Crystal & Symmetry & System & Theory & Remark & Result \\
\hline
Pt3AuO6 & Cmmm & - & r²SCAN & - & E$_f$ -0.46 eV per atom \\
BaAu$_2$SnTe$_4$ & I222 & - & r2SCAN+rVV10 & - & average volume per atom 34.2 Å³/atom \\
Ni$_3$Cu & P4/mmm & - & r²SCAN & - & density of states at the Fermi level 0.78 per eV per atom \\
MgHf$_3$Co$_8$ & P3m1 & - & r²SCAN & - & average volume of magnesium atoms by Bader partitioning 5.3 Å^3; average volume of hafnium atoms by Bader partitioning 13.9 Å^3; average volume of cobalt atoms by Bader partitioning 14.4 Å^3 \\
triclinic Ba1 Cu1 Ir1 O5 & P-1, No. 2 & - & r²SCAN & - & magnetic moment on the copper atom 0.35 μB \\
YIrSi & P21/c & 193Ir Mössbauer spectrum & r²SCAN & - & δ(Ir) relative to metallic Ir 0.61 mm/s \\
CaCoP$_4$O$_{12}$ & C2/c & - & r2SCAN+U & - & elastic stiffness constant C$_{46}$ -8.1 GPa \\
Co$_2$InBr$_8$ & C2/m & - & r2SCAN+U+rVV10 & - & calculated smallest valence-to-conduction band separation at the same k-point 0.31 eV \\
Ca$_2$YPt$_3$ & Cmmm & - & r²SCAN & - & incompressibility 85 GPa \\
BaLa$_2$WO$_7$ & P2$_1$/c & - & r²SCAN & - & m*$_{DOS}$ (electrons) 4.0 m_0; N$_c$ at 300 K 2e+20 cm^-3; energy separation between the two lowest conduction bands 0.00 eV; effective mass of holes 6.7 m_0; hole DOS mass m$_{dh}$ 8.1 m_0; hole effective density of states (Nv) at 300 K 5.8e+20 cm^-3 \\
C$_4$H$_{14}$I$_6$N$_2$Pb & P2$_1$/c & - & r2SCAN+rVV10 & - & E$_{hull}$ 78 meV/atom; atomization energy per atom 3.45 eV per atom; density 3.74 g/cm3; SOC-corrected formation energy -0.288 eV per atom \\
TbNiNpO$_6$ & P$\bar{3}$1c & - & r2SCAN+U shifted to the HSE06 gap & 4f levels left out & calculated absorption onset energy minus bandgap 0.04 eV; E$_{onset}$ (direct absorption, α = 10/μm) 3.42 eV; coefficient of direct absorption for 589 nm light 0.00 per μm; theoretical maximum power conversion efficiency of a 0.5 μm thick solar cell from direct absorption 6.5 % \\